r2SCAN+rVV10 run on NbSSe (space group P-6m2) (remark: doubtful: it includes the strain energy of another functional's geometry) finished: formation energy per atom = -1.11 eV atom⁻¹
optB86b-vdW run on Sn4S3Se2Te3 (space group Pm), -2.4% uniaxial strain along [010] (remark: doubtful: it includes the strain energy of another functional's geometry) finished: elastic strain energy = 4.006 meV/atom
DFT-PBE run on CsRbZrCl6 (space group F-43m), -0.8% uniaxial strain along [110] (remark: doubtful) finished: hole effective mass (harmonic mean over directions) = 2.148 m_0
DFT-PBEsol run on ordered Ge0.25Si0.75 (space group P-4m2), +3% biaxial strain in the (100) plane (remark: doubtful: the gap is so narrow that the bands may be crossed or inverted) finished: calculated minimum vertical band gap = 0.251 eV